Computed values

## Mg$_{12}$Nd in I4/mmm
DFT (r2SCAN) results
hyperbolic bandwidth: 0.00 eV
⟨ε$_2$^inter⟩ (800–2500 nm): 59